- non-crystalline SiO2 with 4.1 surface OH groups per square nanometer, benzenethiol adsorbed, 1.45 nm² surface unit cell: HSE06-D3(BJ)//r2SCAN+rVV10 (remark: not checked against measurements; one patch of a glass that a learned potential made; the slab has a lower form) molecular E_ads, negative for exothermic adsorption -1.11 eV